Calculated properties

alpha-alumina (R-3c), vanadium-on-Al substitution, q = -1, S = 3/2, approximately C3 symmetry
functional: r2SCAN on HSE06 geometries
spin population summed over all Al atoms: 0.05 electrons
spin population summed over all O atoms: 0.32 electrons
spin population summed over all V atoms: 2.63 electrons